First-principles data

We ran r²SCAN+U shifted to the HSE06 gap on CsMgCrF6 [P312] and found that its index of refraction at 589 nm for light polarized perpendicular to the c-axis is 1.44 and its n (E ∥ c, λ = 589 nm) is 1.43.